GGA-PBEsol gives SnGe2CSi8 in #1 a volume of 19.3 Å^3/atom.